First-principles data

Q: What does r2SCAN give for trigonal Ti3Ni4Ga2 (11-20) (space group P-3m1) (spin-paired calculation)?
A: The surface energy per unit area is 1.97 J/m^2.

Task: estimate the r2SCAN result for tetragonal Rb3Ge4 (001) (space group P-4).
Answer: surface energy per unit area 0.23 J/m^2

Q: What does r2SCAN give for the (110) surface of Cs10AsNS8Cl4 (space group Imm2)?
A: The surface energy per unit area is 0.04 J/m^2.

Q: What does r2SCAN give for the (312) surface of ZrPtZn5 (space group P4/mmm)?
A: The surface energy per unit area is 1.54 J/m^2.

Q: What does r2SCAN give for cubic CsAg (221) (space group Pm-3m)?
A: The surface energy per unit area is 0.19 J/m^2.

Task: estimate the PBEsol result for the (10-11) surface of VCrGeC (space group P-3m1) (no spin).
Answer: surface energy per unit area 2.02 J/m^2

Task: estimate the r2SCAN result for the (107) surface of La4SiO2 (space group I4/mmm).
Answer: surface energy per unit area 0.73 J/m^2

Q: What does r2SCAN+rVV10 give for trigonal Ge2P2Se5 (0001) (space group P-3m1)?
A: The surface energy per unit area is 0.17 J/m^2.